Relaxed structures from a DFT study of these cases:
- N on Si's site with added H near the interface of SiO2 on Si(001) (model 2)
- N on Si's site near the interface of SiO2 on Si(001) (model 2)

They can include metastable forms and reference structures, such as a clean host or a free molecule. Learned potentials proposed many of the starting structures, and made any amorphous part.

A periodic cell (H7NO84Si166), relaxed in r2SCAN:
258
Lattice="12.1738 0 0 0 12.1738 0 0.0833 -0.0539 29.9199" pbc="T T T"
H 12.104 8.17 0.068
Si 9.051 6.935 0.215
Si 7.02 10.736 0.552
Si 4.097 5.238 0.667
O 7.835 7.921 0.67
Si 0.919 0.403 0.832
O 8.585 5.561 0.937
H 3.508 1.217 1.127
Si 10.051 3.002 1.109
O 3.846 6.786 1.066
Si 11.145 7.746 1.103
Si 4.894 1.744 1.227
Si 0.015 4.09 1.229
O 2.027 11.414 1.153
Si 10.896 11.636 1.275
Si 7.301 8.829 1.949
O 2.962 9.09 1.896
Si 6.132 0.041 2.224
Si 8.717 4.581 2.245
Si 1.117 2.326 2.315
Si 4.722 3.747 2.373
Si 3.521 7.64 2.422
Si 9.905 1.141 2.499
Si 12.038 6.059 2.476
Si 10.975 9.645 2.479
Si 2.493 10.555 2.466
Si 6.719 4.256 3.547
Si 5.568 7.991 3.515
Si 9.012 9.177 3.635
Si 4.336 11.485 3.628
Si 7.912 0.649 3.651
Si 2.944 2.997 3.692
Si 1.778 6.67 3.717
Si 10.255 5.449 3.834
Si 0.615 10.217 3.845
Si 11.631 1.803 3.894
Si 6.106 6.114 4.903
Si 3.658 1.152 4.991
Si 7.282 2.459 5.01
Si 4.921 9.703 5.032
Si 8.472 10.981 5.035
Si 2.372 4.83 5.062
Si 9.618 7.339 5.06
Si 10.95 3.646 5.174
Si 1.205 8.425 5.183
Si 0.025 12.097 5.156
Si 4.271 5.468 6.32
Si 1.877 0.553 6.439
Si 5.462 1.806 6.379
Si 9.086 3.022 6.44
Si 7.828 6.692 6.413
Si 11.482 7.88 6.447
Si 3.086 9.088 6.422
Si 6.685 10.349 6.426
Si 10.307 11.53 6.433
Si 0.598 4.264 6.498
Si 4.859 3.647 7.73
Si 9.693 1.186 7.79
Si 1.226 2.392 7.785
Si 8.47 4.863 7.772
Si 12.124 6.082 7.832
Si 3.661 7.261 7.758
Si 7.259 8.517 7.784
Si 10.921 9.714 7.805
Si 2.471 10.913 7.803
Si 6.063 12.158 7.781
Si 11.553 1.769 9.123
Si 3.047 3.026 9.131
Si 6.661 4.242 9.141
Si 1.819 6.703 9.137
Si 5.442 7.91 9.148
Si 9.088 9.102 9.144
Si 0.612 10.316 9.137
Si 7.872 0.588 9.159
Si 10.288 5.457 9.155
Si 4.268 11.538 9.189
Si 3.647 1.204 10.527
Si 7.218 2.401 10.525
Si 10.894 3.592 10.455
Si 2.425 4.862 10.472
Si 6.085 6.099 10.482
Si 9.714 7.3 10.515
Si 1.225 8.519 10.536
Si 8.495 10.928 10.504
Si 12.172 12.127 10.511
Si 4.831 9.698 10.567
Si 9.079 2.957 11.828
Si 0.559 4.229 11.759
Si 4.268 5.488 11.825
Si 1.837 0.542 11.88
Si 7.887 6.729 11.867
Si 11.549 7.919 11.868
Si 6.671 10.364 11.872
Si 10.346 11.481 11.861
Si 5.399 1.85 11.97
Si 3.011 9.093 11.984
Si 1.198 2.424 13.107
Si 8.45 4.82 13.108
Si 12.137 6.041 13.129
Si 9.679 1.105 13.19
Si 7.353 8.602 13.246
Si 4.8 3.755 13.31
Si 3.667 7.211 13.29
Si 10.999 9.714 13.314
Si 6 12.145 13.274
Si 2.423 10.937 13.365
Si 11.566 1.74 14.415
Si 10.269 5.398 14.419
Si 1.804 6.366 14.544
Si 7.852 0.506 14.588
Si 2.81 3.325 14.561
Si 6.719 4.318 14.607
Si 5.539 7.965 14.562
Si 9.176 9.166 14.7
Si 0.631 10.27 14.771
Si 4.223 11.613 14.757
N 1.94 4.725 15.318
Si 10.925 3.553 15.72
Si 7.381 2.423 15.848
H 4.05 5.611 15.844
Si 9.559 7.126 15.845
Si 3.58 1.47 15.938
Si 6.538 6.296 15.93
Si 12.16 0.102 15.996
Si 1.256 8.249 15.997
Si 4.862 9.653 16.111
Si 8.51 10.985 16.143
O 8.059 6.708 16.496
Si 0.748 4.378 16.579
Si 4.521 6.212 17.126
Si 11.62 7.19 17.13
Si 10.11 0.288 17.214
Si 5.532 2.011 17.19
Si 9.337 2.595 17.159
Si 1.798 0.872 17.345
O 0.25 5.768 17.295
Si 3.294 8.273 17.32
Si 6.772 9.974 17.522
O 5.417 3.38 18.07
H 2.243 11.906 18.186
O 5.853 0.842 18.265
Si 1.536 3.03 18.325
O 9.111 3.394 18.6
Si 4.343 4.444 18.644
O 11.317 7.601 18.674
O 10.317 10.037 18.828
O 2.948 3.649 18.877
O 3.043 8.535 18.931
Si 6.006 11.59 18.995
Si 10.611 11.57 19.289
Si 7.269 8.446 19.384
O 0.457 3.192 19.542
O 6.309 7.12 19.525
O 8.842 8 19.524
Si 10.353 8.578 19.508
O 4.566 11.208 19.638
O 12.155 11.724 19.805
O 4.874 4.953 20.085
Si 8.95 3.179 20.199
O 7.052 11.698 20.23
O 8.033 1.885 20.463
Si 2.966 8.309 20.536
H 6.946 9.253 20.581
O 9.668 11.961 20.556
Si 5.418 6.357 20.669
O 2.421 0.018 20.77
O 10.393 2.876 20.846
O 1.475 7.839 20.949
O 11.071 8.791 20.935
Si 8.206 0.361 20.971
Si 11.992 2.901 20.996
O 8.271 4.438 20.967
O 4.126 7.276 21.027
Si 3.697 11.213 20.993
Si 0.838 0.019 21.108
O 3.2 9.711 21.289
O 0.37 1.493 21.545
Si 12.233 7.985 21.726
O 6.349 5.956 21.937
O 11.627 6.502 21.883
O 0.18 3.998 22.108
O 4.602 11.671 22.242
Si 7.377 4.744 22.297
O 0.636 11.188 22.332
H 8.063 0.253 22.425
O 6.623 3.372 22.737
Si 12.012 5.339 22.919
O 0.213 8.758 23.144
O 8.28 5.191 23.571
Si 0.072 10.321 23.553
O 4.978 1.562 23.73
O 1.151 5.814 23.712
Si 4.622 -0.005 23.774
O 10.71 10.776 23.793
O 10.846 5.217 24.013
Si 6.124 2.623 24.087
O 3.166 11.924 24.432
Si 9.444 4.757 24.618
O 5.726 11.4 24.653
O 7.324 1.829 24.845
O 9.546 3.146 24.754
O 8.214 10.62 24.775
O 0.96 10.579 24.889
O 3.237 5.218 25
O 5.613 6.343 24.952
O 6.321 8.872 24.954
Si 9.728 11.086 25.04
O 5.491 3.737 25.058
Si 1.652 5.404 25.179
O 9.657 0.522 25.278
Si 6.737 10.378 25.361
Si 8.821 1.897 25.47
Si 4.744 5.086 25.488
Si 2.398 11.006 25.51
O 0.977 3.973 25.589
Si 6.046 7.591 25.88
O 3.295 9.712 25.888
O 9.21 5.451 26.068
O 1.282 6.608 26.204
O 10.314 10.159 26.225
O 2.921 2.485 26.548
O 7.378 7.236 26.724
O 0.459 1.556 26.818
Si 1.378 2.916 26.759
O 4.847 7.899 26.921
O 2.177 11.776 26.913
O 8.742 2.227 27.048
O 6.686 10.518 26.994
O 4.73 5.141 27.106
H 3.617 2.627 27.198
Si 8.279 6.012 27.272
Si 3.727 8.992 27.284
O 12.023 8.496 27.503
Si 1.094 7.422 27.595
Si 11.135 9.868 27.575
Si 0.906 0.235 27.681
O 7.303 4.802 27.756
O 12.015 11.206 27.846
O 2.428 8.287 27.936
O 5.434 2.904 28.087
O 1.127 3.7 28.136
Si 5.768 4.498 28.15
O 5.513 0.282 28.268
O 4.42 10.045 28.316
Si 5.838 10.854 28.364
O 9.275 0.144 28.508
O 9.144 6.576 28.527
Si 8.864 1.712 28.558
O 0.917 6.276 28.744
O 10.01 9.783 28.766
Si 5.858 1.661 29.054
O 1.254 0.748 29.183
O 7.449 1.808 29.33
Si 1.301 4.78 29.302
O 9.87 2.639 29.417
O 5.479 5.121 29.606
Si 9.388 11.083 29.593
O 2.873 4.705 29.752

A periodic cell (H7NO84Si166), relaxed in r2SCAN:
258
Lattice="12.1738 0 0 0 12.1738 0 0.0833 -0.0539 29.9199" pbc="T T T"
H 12.11 8.185 0.066
Si 9.053 6.944 0.207
Si 7.02 10.744 0.548
Si 4.096 5.249 0.665
O 7.838 7.929 0.668
Si 0.921 0.411 0.827
O 8.591 5.571 0.933
H 3.512 1.227 1.13
Si 10.051 3.009 1.107
O 3.854 6.798 1.065
Si 11.148 7.755 1.095
Si 4.898 1.754 1.225
Si 0.014 4.096 1.227
O 2.031 11.424 1.151
Si 10.898 11.644 1.27
Si 7.305 8.839 1.945
O 2.966 9.1 1.895
Si 6.135 0.05 2.22
Si 8.721 4.591 2.241
Si 1.122 2.334 2.309
Si 4.725 3.757 2.369
Si 3.526 7.65 2.421
Si 9.909 1.149 2.496
Si 12.041 6.069 2.469
Si 10.979 9.654 2.474
Si 2.497 10.566 2.464
Si 6.723 4.269 3.541
Si 5.573 8.002 3.513
Si 7.915 0.659 3.646
Si 9.017 9.187 3.63
Si 4.34 11.495 3.625
Si 2.947 3.006 3.686
Si 1.782 6.679 3.713
Si 10.261 5.46 3.829
Si 0.619 10.227 3.841
Si 11.637 1.81 3.888
Si 6.112 6.124 4.899
Si 3.663 1.162 4.986
Si 7.29 2.473 5.001
Si 4.928 9.714 5.029
Si 8.476 10.992 5.029
Si 2.378 4.839 5.057
Si 9.625 7.35 5.053
Si 10.96 3.655 5.165
Si 1.21 8.434 5.179
Si 0.029 12.107 5.153
Si 4.277 5.477 6.315
Si 1.882 0.563 6.436
Si 5.469 1.822 6.368
Si 9.099 3.03 6.428
Si 7.837 6.701 6.407
Si 11.487 7.89 6.442
Si 3.091 9.1 6.418
Si 6.692 10.361 6.422
Si 10.309 11.541 6.428
Si 0.605 4.271 6.493
Si 4.865 3.658 7.726
Si 6.076 0.005 7.768
Si 9.699 1.197 7.786
Si 1.232 2.401 7.784
Si 8.488 4.87 7.759
Si 12.129 6.091 7.824
Si 3.669 7.272 7.751
Si 7.271 8.527 7.778
Si 10.923 9.725 7.799
Si 2.476 10.923 7.801
Si 11.559 1.774 9.121
Si 3.053 3.036 9.131
Si 6.684 4.24 9.122
Si 1.825 6.713 9.125
Si 5.452 7.918 9.138
Si 9.096 9.11 9.145
Si 0.611 10.33 9.132
Si 7.878 0.602 9.158
Si 10.299 5.463 9.152
Si 4.278 11.572 9.168
Si 3.651 1.218 10.534
Si 7.22 2.411 10.529
Si 10.901 3.595 10.452
Si 2.424 4.877 10.466
Si 6.129 6.102 10.453
Si 9.728 7.305 10.513
Si 1.218 8.524 10.521
Si 4.866 9.737 10.531
Si 8.503 10.941 10.498
Si 12.174 12.135 10.517
Si 9.085 2.963 11.829
Si 0.568 4.218 11.762
Si 4.31 5.463 11.779
Si 1.836 0.555 11.888
Si 7.907 6.738 11.87
Si 11.557 7.926 11.881
Si 3.008 9.189 11.916
Si 6.685 10.385 11.875
Si 10.348 11.483 11.865
Si 5.392 1.877 11.982
Si 4 7.393 13.041
Si 1.202 2.43 13.13
Si 8.437 4.816 13.112
Si 12.092 6.012 13.12
Si 9.675 1.106 13.191
Si 7.393 8.625 13.243
Si 5.995 -0.013 13.276
Si 10.996 9.715 13.327
Si 4.789 3.783 13.352
Si 2.421 10.959 13.385
H 2.891 6.684 13.986
Si 11.56 1.733 14.42
Si 10.24 5.389 14.442
Si 7.849 0.509 14.592
Si 2.798 3.33 14.606
Si 6.709 4.348 14.621
Si 5.62 7.984 14.613
Si 1.563 6.286 14.747
Si 9.187 9.159 14.727
Si 0.621 10.261 14.78
Si 4.228 11.614 14.77
N 1.853 4.671 15.398
Si 10.876 3.526 15.729
Si 7.356 2.43 15.837
Si 9.518 7.105 15.887
Si 12.147 0.095 16.005
Si 3.572 1.465 15.958
Si 6.473 6.276 15.983
Si 1.229 8.271 16.08
Si 4.843 9.639 16.131
Si 8.49 10.982 16.151
O 8.034 6.674 16.537
Si 0.665 4.306 16.668
Si 4.344 6.114 16.864
Si 10.089 0.282 17.217
Si 5.523 2.038 17.198
Si 9.295 2.577 17.165
Si 11.573 7.17 17.173
O 0.198 5.74 17.32
Si 3.322 8.186 17.333
Si 1.791 0.841 17.357
Si 6.75 9.985 17.538
O 5.422 3.417 18.049
H 2.241 11.855 18.168
O 5.867 0.877 18.275
Si 1.534 2.979 18.375
Si 4.307 4.498 18.539
O 9.109 3.38 18.606
O 11.287 7.564 18.721
O 2.954 3.626 18.835
O 10.386 10.032 18.815
O 3.025 8.513 18.928
Si 5.989 11.618 18.997
Si 10.613 11.572 19.29
Si 7.257 8.48 19.415
Si 10.358 8.592 19.536
O 0.499 3.124 19.625
O 6.337 7.142 19.56
O 8.835 8.063 19.565
O 4.536 11.259 19.624
O 12.147 11.773 19.816
O 4.814 5.011 19.994
Si 8.947 3.17 20.207
O 7.022 11.705 20.243
O 8.038 1.871 20.47
Si 2.964 8.315 20.535
O 9.645 11.922 20.549
Si 5.394 6.365 20.639
H 6.916 9.296 20.599
O 2.402 0.051 20.797
O 10.389 2.871 20.857
Si 8.195 0.347 20.976
O 8.264 4.427 20.968
O 4.13 7.304 21.046
O 1.476 7.846 20.971
O 11.079 8.808 20.96
Si 3.679 11.238 20.987
Si 0.821 0.019 21.141
Si 11.981 2.871 21.059
O 3.185 9.735 21.264
O 0.322 1.462 21.646
Si 0.06 7.981 21.742
O 6.294 5.904 21.917
O 11.626 6.495 21.871
O 0.16 3.984 22.156
O 4.594 11.68 22.237
Si 7.349 4.727 22.286
O 0.635 11.133 22.321
H 8.065 0.237 22.431
O 6.624 3.341 22.734
Si 11.992 5.346 22.93
O 0.196 8.731 23.177
O 8.245 5.193 23.562
Si 12.235 10.3 23.561
O 4.959 1.562 23.747
O 1.129 5.829 23.722
Si 4.609 -0.006 23.771
O 10.703 10.774 23.792
O 10.815 5.244 24.012
Si 6.115 2.616 24.09
O 3.151 11.915 24.423
Si 9.413 4.766 24.606
O 9.525 3.153 24.737
O 5.712 11.4 24.652
O 8.205 10.627 24.776
O 7.31 1.823 24.86
O 0.946 10.576 24.897
O 3.227 5.214 24.991
O 5.598 6.353 24.951
O 6.312 8.877 24.958
Si 9.721 11.092 25.036
O 5.492 3.746 25.05
Si 1.644 5.412 25.18
O 9.653 0.529 25.27
Si 6.728 10.384 25.36
Si 8.815 1.902 25.464
Si 4.734 5.09 25.479
Si 2.386 11.005 25.509
O 0.962 3.985 25.595
Si 6.032 7.596 25.883
O 3.283 9.713 25.893
O 9.185 5.454 26.06
O 1.29 6.617 26.21
O 10.306 10.169 26.226
O 2.912 2.493 26.532
O 7.362 7.24 26.731
O 0.45 1.564 26.819
Si 1.371 2.923 26.756
O 4.836 7.904 26.926
O 2.171 11.784 26.908
O 8.754 2.238 27.042
O 6.68 10.526 26.994
O 4.72 5.143 27.099
H 3.609 2.622 27.183
Si 8.265 6.016 27.269
Si 3.717 8.998 27.29
O 12.017 8.502 27.501
Si 1.089 7.43 27.597
Si 11.13 9.876 27.572
Si 0.901 0.242 27.677
O 7.294 4.803 27.757
O 12.011 11.212 27.847
O 2.42 8.297 27.949
O 5.423 2.908 28.083
O 1.134 3.701 28.138
Si 5.757 4.502 28.143
O 5.506 0.288 28.269
O 4.415 10.051 28.32
Si 5.832 10.86 28.362
O 9.274 0.153 28.506
O 9.139 6.58 28.52
Si 8.864 1.721 28.552
O 0.905 6.281 28.744
O 10.007 9.79 28.766
Si 5.855 1.669 29.049
O 1.256 0.754 29.179
O 7.446 1.818 29.318
Si 1.297 4.787 29.3
O 9.868 2.647 29.417
O 5.472 5.127 29.599
Si 9.387 11.092 29.59
O 2.866 4.72 29.759

A periodic cell (H7NO84Si166, charge +1, net moment 1 μB), relaxed in r2SCAN:
258
Lattice="12.1738 0 0 0 12.1738 0 0.0833 -0.0539 29.9199" pbc="T T T"
H 12.116 8.187 0.067
Si 9.055 6.947 0.207
Si 7.021 10.747 0.544
Si 4.097 5.25 0.663
O 7.841 7.933 0.666
Si 0.922 0.412 0.822
O 8.591 5.577 0.936
H 3.512 1.227 1.132
Si 10.053 3.011 1.1
O 3.852 6.799 1.065
Si 11.151 7.758 1.093
Si 4.898 1.756 1.222
Si 0.016 4.098 1.221
O 2.031 11.425 1.151
Si 10.899 11.646 1.266
Si 7.305 8.843 1.94
O 2.966 9.101 1.897
Si 6.137 0.052 2.216
Si 8.722 4.591 2.237
Si 1.122 2.336 2.304
Si 4.725 3.758 2.367
Si 3.525 7.65 2.418
Si 9.91 1.152 2.492
Si 12.041 6.07 2.466
Si 10.979 9.656 2.471
Si 2.498 10.567 2.462
Si 6.723 4.268 3.537
Si 5.574 8.003 3.509
Si 7.916 0.66 3.642
Si 9.017 9.188 3.626
Si 4.343 11.496 3.621
Si 2.947 3.006 3.682
Si 1.781 6.679 3.71
Si 10.261 5.46 3.826
Si 0.618 10.228 3.838
Si 11.637 1.812 3.884
Si 6.112 6.124 4.894
Si 3.662 1.162 4.981
Si 7.289 2.473 4.998
Si 9.625 7.351 5.049
Si 4.927 9.714 5.024
Si 8.477 10.993 5.025
Si 2.377 4.839 5.053
Si 0.028 12.108 5.149
Si 10.959 3.655 5.161
Si 1.209 8.435 5.175
Si 4.277 5.478 6.309
Si 1.881 0.564 6.431
Si 5.468 1.821 6.363
Si 9.098 3.03 6.424
Si 7.836 6.702 6.402
Si 11.486 7.892 6.438
Si 3.09 9.1 6.412
Si 6.692 10.361 6.417
Si 10.309 11.541 6.424
Si 0.604 4.272 6.489
Si 4.864 3.657 7.72
Si 3.668 7.271 7.744
Si 6.074 0.003 7.763
Si 9.698 1.197 7.781
Si 1.23 2.401 7.778
Si 8.487 4.872 7.754
Si 12.127 6.092 7.819
Si 7.271 8.527 7.772
Si 10.924 9.726 7.796
Si 2.474 10.923 7.795
Si 11.558 1.773 9.115
Si 3.052 3.034 9.123
Si 6.682 4.239 9.116
Si 10.298 5.463 9.146
Si 1.824 6.714 9.118
Si 5.451 7.919 9.13
Si 9.097 9.111 9.14
Si 0.612 10.333 9.13
Si 7.876 0.602 9.151
Si 4.274 11.569 9.163
Si 10.897 3.594 10.445
Si 6.125 6.102 10.445
Si 3.646 1.216 10.527
Si 7.219 2.411 10.522
Si 2.419 4.876 10.455
Si 9.73 7.306 10.508
Si 1.219 8.522 10.516
Si 4.864 9.733 10.528
Si 8.505 10.943 10.491
Si 12.174 12.137 10.515
Si 9.084 2.958 11.824
Si 0.567 4.213 11.753
Si 4.305 5.456 11.768
Si 1.836 0.56 11.887
Si 7.904 6.737 11.861
Si 11.558 7.93 11.877
Si 3.005 9.191 11.917
Si 6.683 10.391 11.865
Si 10.347 11.487 11.861
Si 5.392 1.866 11.969
Si 3.986 7.382 13.03
Si 1.194 2.433 13.133
Si 8.442 4.818 13.1
Si 12.087 6.007 13.108
Si 9.675 1.106 13.191
Si 7.405 8.633 13.225
Si 6 -0.012 13.275
Si 4.777 3.766 13.33
Si 10.994 9.718 13.321
Si 2.417 10.963 13.383
H 2.921 6.699 14.055
Si 11.558 1.731 14.424
Si 10.241 5.383 14.444
Si 7.852 0.506 14.591
Si 2.797 3.324 14.607
Si 6.71 4.31 14.596
Si 5.615 8.026 14.584
Si 1.549 6.283 14.739
Si 9.186 9.167 14.726
Si 0.613 10.274 14.775
Si 4.224 11.627 14.761
N 1.928 4.705 15.447
Si 10.9 3.531 15.736
Si 7.373 2.422 15.848
Si 6.478 6.272 15.899
Si 9.506 7.106 15.872
Si 12.143 0.096 16.012
Si 3.571 1.463 15.965
Si 1.187 8.272 16.065
Si 4.844 9.672 16.125
Si 8.492 10.984 16.155
O 7.999 6.677 16.496
Si 0.691 4.319 16.684
Si 4.462 6.218 17.105
Si 10.091 0.276 17.233
Si 5.533 2.021 17.195
Si 9.315 2.58 17.18
Si 11.547 7.162 17.189
O 0.201 5.748 17.331
Si 3.269 8.265 17.317
Si 1.789 0.835 17.365
Si 6.749 9.986 17.541
O 5.419 3.411 18.041
H 2.244 11.851 18.174
O 5.877 0.872 18.281
Si 1.523 2.967 18.393
O 9.108 3.383 18.614
Si 4.317 4.443 18.621
O 11.25 7.559 18.729
O 10.338 10.024 18.84
O 2.947 3.613 18.861
O 3.015 8.522 18.922
Si 5.992 11.614 19.01
Si 10.605 11.56 19.309
Si 7.221 8.459 19.412
O 6.287 7.116 19.52
O 0.484 3.116 19.632
O 8.796 8.043 19.571
Si 10.32 8.58 19.556
O 4.537 11.258 19.626
O 12.146 11.745 19.813
O 4.834 4.963 20.059
Si 8.939 3.17 20.218
O 7.039 11.689 20.242
O 8.025 1.871 20.467
Si 2.949 8.318 20.537
H 6.853 9.26 20.598
O 9.65 11.939 20.566
Si 5.39 6.355 20.663
O 2.398 0.038 20.788
O 10.379 2.864 20.867
Si 8.193 0.352 20.989
O 8.256 4.433 20.968
O 4.102 7.279 21.023
O 1.454 7.869 20.953
O 11.043 8.786 20.977
Si 3.682 11.239 20.995
Si 0.818 -0.002 21.142
Si 11.971 2.857 21.074
O 3.205 9.727 21.265
O 0.311 1.441 21.639
Si 12.217 7.972 21.749
O 6.32 5.941 21.924
O 11.639 6.474 21.862
O 0.161 3.966 22.167
O 4.597 11.689 22.236
Si 7.358 4.741 22.3
O 0.639 11.107 22.314
H 8.051 0.246 22.442
O 6.611 3.366 22.736
Si 12.003 5.336 22.936
O 0.185 8.719 23.181
O 8.262 5.2 23.566
Si 12.235 10.29 23.567
O 4.963 1.568 23.741
O 1.145 5.823 23.714
Si 4.613 0 23.776
O 10.707 10.777 23.79
O 10.826 5.248 24.017
Si 6.116 2.624 24.094
O 3.153 11.917 24.419
Si 9.427 4.769 24.616
O 5.719 11.403 24.647
O 9.535 3.157 24.739
O 7.32 1.829 24.844
O 8.209 10.63 24.772
O 0.954 10.569 24.893
O 3.236 5.221 24.993
O 5.61 6.351 24.952
O 6.318 8.879 24.953
Si 9.725 11.095 25.037
O 5.495 3.747 25.062
Si 1.653 5.412 25.18
O 9.657 0.531 25.266
Si 6.733 10.385 25.358
Si 8.82 1.905 25.462
Si 4.741 5.094 25.488
Si 2.392 11.005 25.508
O 0.971 3.984 25.588
Si 6.042 7.599 25.882
O 3.293 9.715 25.889
O 9.195 5.457 26.066
O 1.289 6.618 26.204
O 10.311 10.17 26.224
O 2.918 2.493 26.533
O 7.373 7.246 26.728
O 0.455 1.564 26.815
Si 1.376 2.923 26.753
O 4.844 7.905 26.923
O 2.173 11.783 26.906
O 8.747 2.237 27.04
O 6.682 10.529 26.99
O 4.724 5.15 27.106
H 3.612 2.621 27.188
Si 8.272 6.021 27.271
Si 3.724 8.998 27.287
O 12.021 8.503 27.499
Si 1.093 7.432 27.593
Si 11.134 9.876 27.571
Si 0.904 0.243 27.674
O 7.299 4.81 27.759
O 12.013 11.213 27.846
O 2.425 8.296 27.942
O 5.43 2.912 28.084
O 1.134 3.703 28.133
Si 5.763 4.507 28.147
O 5.508 0.291 28.267
O 4.418 10.052 28.318
Si 5.832 10.863 28.358
O 9.277 0.154 28.503
Si 8.865 1.721 28.549
O 9.146 6.584 28.522
O 0.911 6.283 28.741
O 10.01 9.79 28.765
Si 5.859 1.671 29.046
O 1.258 0.755 29.176
O 7.45 1.816 29.322
Si 1.302 4.789 29.294
O 9.87 2.647 29.412
O 5.479 5.128 29.605
Si 9.389 11.092 29.585
O 2.87 4.718 29.756
